| formula | system | method | remark | result |
|---|---|---|---|---|
| silanol-terminated SiO$_{2}$ (α-cristobalite, (101) face) with 4.9 single ≡Si–OH sites per nm² | N atom (in C16H42N4Zr; bonded to H, 2 C and Zr) of reacted Zr(NEt2)4 (turned into C16H42N4Zr (with H2 from the slab, on O)), 0.61 nm⁻² coverage | HSE06 ΔSCF on r²SCAN+rVV10 geometries | not checked against measurements; other products may be lower | core-level N 1s binding-energy shift (relative to N bonded to 2 C and Zr in gaseous Zr(NEt2)4) 3.20 eV |
| unimolecular decomposition of PHF(g) to PF(g) and H(g) | - | PBE0-D3(BJ)//ωB97X-D3(BJ) | not checked against measurements | dissociation energy at 0 K 3.00 eV |